Si(100)-(2×1) surface with one NH$_2$ and one H per dimer (all NH$_2$ on the same side of the dimer row), etch step (*Si)2(*SiH)Si(NH2) + H2O(g) → (*Si)2(*SiH)Si(OH) + NH3(g) (H2O replacing NH2), lateral cell size: 1.18 nm² by HSE06-D3(BJ)//r²SCAN+rVV10 (remark: r2SCAN+rVV10 missed its lab check on barriers) => activation barrier (from the adsorbed state) 0.95 eV, transition-state energy (relative to the separated reactants) 0.43 eV, reverse barrier (from the adsorbed products) 0.98 eV
alpha-cristobalite SiO$_2$ (101) surface, single silanol coverage 4.9 /nm², reaction In-O-H* + HfCl4 → In-O-HfCl3* + HCl (next cycle's ligand exchange; following O-H* + InMe3 → O-InMe2* + CH4 and then O-InMe2* + H2O → O-InMe(OH)* + CH4 and then O-InMe(OH)* + H2O → O-In(OH)2* + CH4; the grafted In is bonded to one O and one OH of the surface), 1.63 nm² simulation cell by HSE06-D3(BJ)//r²SCAN+rVV10 (remark: r2SCAN+rVV10 missed its lab check on barriers) => activation barrier (from the adsorbed state) 1.27 eV, transition-state energy (relative to the separated reactants) -0.83 eV, reverse barrier (from the adsorbed products) 0.01 eV, overall barrier (largest rise from any state to a later one, desorption included) 1.56 eV